Simulation summary

r2SCAN-D4//ωB97X-D3(BJ) run on gas-phase abstraction from NbI₅ by CH₃ to form NbI₄ and CH₃I (remark: the same calculation in ωB97M-V missed its lab check on activation energies) finished: ΔH‡ (298 K, doublet path, vs. separated reactants) = -7.3 kJ/mol
ωB97M(2)//PBE0-D3(BJ) run on gas-phase reaction Ti(OiPr)4 + HF → TiF(OiPr)3 + iPrOH (remark: not checked against measurements; the reactants first form a complex; the barrier from the reactants' complex may be much higher) finished: enthalpy of activation, ΔH‡, at T = 298 K for a single step, with separated reactants as the zero of enthalpy = -25.5 kJ/mol
ωB97M-V//ωB97X-D3(BJ) run on gas-phase reaction NH3 + cyclo[CH2SiH2CH2SiH2] → CH3SiH2CH2SiH2NH2, second reactant: a molecular model of a carbosilane ring of two Si; surface modeled: a low-k organosilicate (remark: not checked against measurements) finished: ΔH‡(298 K) relative to separated reactants on the singlet surface = 129.5 kJ/mol
PBE0-D3(BJ) run on gas-phase reaction SiHMe3 + H2O → SiMe3(OH) + H2 (remark: not checked against measurements; the barrier from the reactants' complex may be much higher) finished: enthalpy of activation, ΔH‡, at T = 298 K for a single step, with separated reactants as the zero of enthalpy = 146.3 kJ/mol, single-step activation entropy from isolated reactants at T = 298 K, p = 1 bar = -141 J/(mol K)
PBE0-D3(BJ) run on gas-phase reaction Pb(NEt2)2 → PbH(NEt2) + EtN=CHMe (remark: not checked against measurements) finished: H_TS − H_reactants at 298 K, single step = 107.4 kJ/mol, ΔS^‡ for one step at 298 K, 1 bar = -4 J/(mol K)
r2SCAN-D4//ωB97X-D3(BJ) run on the gas-phase reaction Hf(CH3)2Cp2 + Si(OH)(OSiH3)3 → Hf(OSi(OSiH3)3)(CH3)Cp2 + CH4, second reactant: a molecular model of a lone silanol; surface modeled: silica (remark: not checked against measurements) finished: ΔH‡(298 K) relative to separated reactants on the singlet surface = -2.6 kJ/mol
r2SCAN-D4//PBE0-D3(BJ) run on gas-phase reaction Al(hfac)3 + H2O → Al(OH)(hfac)2 + Hhfac, hfac: hexafluoroacetylacetonato (remark: not checked against measurements; the saddle lies below the separated products; the barrier from the reactants' complex may be much higher) finished: enthalpy of activation, ΔH‡, at T = 298 K for a single step, with separated reactants as the zero of enthalpy = 87.0 kJ/mol
PW6B95-D3(BJ)//ωB97X-D3(BJ) run on gas-phase reaction Hf(MeCp)2(CH3)2 + SiH3NHSiH3 → Hf(N(SiH3)2)(MeCp)(CH3)2 + MeCpH, second reactant: a molecular model of an imide bridge; surface modeled: silicon nitride; MeCpH: 1-methylcyclopentadiene (remark: not checked against measurements) finished: ΔH‡(298 K) relative to separated reactants on the singlet surface = 123.8 kJ/mol